Pt7Ga2Sn (I4/mmm, #139), (100) surface plane, 8.1 Å thick; mBEEF; calculated band gap: 0.0 eV